Calculations on Ca2GaGeN (P21/m) (at 600 K) with r²SCAN yield a wavenumber below which modes carry 50% of the heat in a polycrystal with 100 nm grains of 61 cm⁻¹ and a wavenumber below which modes carry 90% of the heat in a polycrystal with 100 nm grains of 144 cm⁻¹.
With r2SCAN+U, we obtain for SrFeRuO6 (P312) (at 600 K) a wavenumber below which modes carry 50% of the heat in a polycrystal with 100 nm grains of 80 cm⁻¹ and a wavenumber below which modes carry 90% of the heat in a polycrystal with 100 nm grains of 283 cm⁻¹.
With r2SCAN+rVV10, we obtain for AgAlSiTe4 (I-4) (at 300 K) a wavenumber below which modes carry 50% of the heat in a polycrystal with 100 nm grains of 34 cm⁻¹ and a wavenumber below which modes carry 90% of the heat in a polycrystal with 100 nm grains of 84 cm⁻¹.
Calculations on FeCrTeO6 (P42nm) (at 600 K) with r2SCAN+U yield a wavenumber below which modes carry 50% of the heat in a polycrystal with 100 nm grains of 112 cm⁻¹ and a wavenumber below which modes carry 90% of the heat in a polycrystal with 100 nm grains of 274 cm⁻¹.
With r²SCAN, we obtain for La2MgZnS5 (Cmc21) (at 600 K) a wavenumber below which modes carry 50% of the heat in a polycrystal with 100 nm grains of 53 cm⁻¹ and a wavenumber below which modes carry 90% of the heat in a polycrystal with 100 nm grains of 132 cm⁻¹.
With r²SCAN, we obtain for Ca6TiO8 (Fm-3m) (at 600 K) a wavenumber below which modes carry 50% of the heat in a polycrystal with 100 nm grains of 103 cm⁻¹ and a wavenumber below which modes carry 90% of the heat in a polycrystal with 100 nm grains of 265 cm⁻¹.
With r2SCAN+U, we obtain for NiCr2O4 (Ima2) (at 600 K) a wavenumber below which modes carry 50% of the heat in a polycrystal with 100 nm grains of 119 cm⁻¹ and a wavenumber below which modes carry 90% of the heat in a polycrystal with 100 nm grains of 315 cm⁻¹.
Calculations on lithium zirconium nitride (Li2ZrN2) (P-3m1) (at 600 K) with r²SCAN yield a wavenumber below which modes carry 50% of the heat in a polycrystal with 100 nm grains of 154 cm⁻¹ and a wavenumber below which modes carry 90% of the heat in a polycrystal with 100 nm grains of 419 cm⁻¹.
With r2SCAN+U+rVV10, we obtain for In2CrTiF8 (P-1) (at 300 K) a wavenumber below which modes carry 50% of the heat in a polycrystal with 100 nm grains of 191 cm⁻¹ and a wavenumber below which modes carry 90% of the heat in a polycrystal with 100 nm grains of 399 cm⁻¹.
Calculations on CsTiBr3 (C2/m) (at 300 K) with r2SCAN+U+rVV10 yield a wavenumber below which modes carry 50% of the heat in a polycrystal with 100 nm grains of 60 cm⁻¹ and a wavenumber below which modes carry 90% of the heat in a polycrystal with 100 nm grains of 209 cm⁻¹.
Calculations on CoCrS3 (P21/m) (at 600 K) with r²SCAN yield a wavenumber below which modes carry 50% of the heat in a polycrystal with 100 nm grains of 96 cm⁻¹ and a wavenumber below which modes carry 90% of the heat in a polycrystal with 100 nm grains of 198 cm⁻¹.
Calculations on TiOBr (Pmmn) (at 600 K) with r2SCAN+U+rVV10 yield a wavenumber below which modes carry 50% of the heat in a polycrystal with 100 nm grains of 109 cm⁻¹ and a wavenumber below which modes carry 90% of the heat in a polycrystal with 100 nm grains of 542 cm⁻¹.
With r2SCAN+rVV10, we obtain for Ca3Mg2Cu2Sb4 (P-3m1) (at 600 K) a wavenumber below which modes carry 50% of the heat in a polycrystal with 100 nm grains of 59 cm⁻¹ and a wavenumber below which modes carry 90% of the heat in a polycrystal with 100 nm grains of 113 cm⁻¹.
Calculations on AuGeP (C2) (at 300 K) with r²SCAN yield a wavenumber below which modes carry 50% of the heat in a polycrystal with 100 nm grains of 63 cm⁻¹ and a wavenumber below which modes carry 90% of the heat in a polycrystal with 100 nm grains of 99 cm⁻¹.
Calculations on La2HfO5 (Cmcm) (at 600 K) with r²SCAN yield a wavenumber below which modes carry 50% of the heat in a polycrystal with 100 nm grains of 67 cm⁻¹ and a wavenumber below which modes carry 90% of the heat in a polycrystal with 100 nm grains of 239 cm⁻¹.
With r²SCAN, we obtain for Sr2WN3 (P-1) (at 300 K) a wavenumber below which modes carry 50% of the heat in a polycrystal with 100 nm grains of 62 cm⁻¹ and a wavenumber below which modes carry 90% of the heat in a polycrystal with 100 nm grains of 169 cm⁻¹.
Calculations on CaAl4Te7 (Pmn21) (at 600 K) with r2SCAN+rVV10 yield a wavenumber below which modes carry 50% of the heat in a polycrystal with 100 nm grains of 31 cm⁻¹ and a wavenumber below which modes carry 90% of the heat in a polycrystal with 100 nm grains of 90 cm⁻¹.
Calculations on RhSnTe (P21/c) (at 600 K) with r²SCAN yield a wavenumber below which modes carry 50% of the heat in a polycrystal with 100 nm grains of 64 cm⁻¹ and a wavenumber below which modes carry 90% of the heat in a polycrystal with 100 nm grains of 134 cm⁻¹.
With r2SCAN+rVV10, we obtain for GaSe2 (P1) (at 300 K) a wavenumber below which modes carry 50% of the heat in a polycrystal with 100 nm grains of 50 cm⁻¹ and a wavenumber below which modes carry 90% of the heat in a polycrystal with 100 nm grains of 100 cm⁻¹.
With r²SCAN, we obtain for CaAl2Sb2O7 (R32) (at 300 K) a wavenumber below which modes carry 50% of the heat in a polycrystal with 100 nm grains of 66 cm⁻¹ and a wavenumber below which modes carry 90% of the heat in a polycrystal with 100 nm grains of 169 cm⁻¹.
Calculations on PbGaO(BO3) (Pnma) (at 600 K) with r²SCAN yield a wavenumber below which modes carry 50% of the heat in a polycrystal with 100 nm grains of 50 cm⁻¹ and a wavenumber below which modes carry 90% of the heat in a polycrystal with 100 nm grains of 309 cm⁻¹.
With r²SCAN, we obtain for BaRhAsO6 (P312) (at 600 K) a wavenumber below which modes carry 50% of the heat in a polycrystal with 100 nm grains of 76 cm⁻¹ and a wavenumber below which modes carry 90% of the heat in a polycrystal with 100 nm grains of 249 cm⁻¹.
With r²SCAN, we obtain for Tb2Te4O11 (C2/c) (at 300 K) a wavenumber below which modes carry 50% of the heat in a polycrystal with 100 nm grains of 49 cm⁻¹ and a wavenumber below which modes carry 90% of the heat in a polycrystal with 100 nm grains of 187 cm⁻¹.
With r2SCAN+rVV10, we obtain for EuIBr (Pnma) (at 600 K) a wavenumber below which modes carry 50% of the heat in a polycrystal with 100 nm grains of 37 cm⁻¹ and a wavenumber below which modes carry 90% of the heat in a polycrystal with 100 nm grains of 75 cm⁻¹.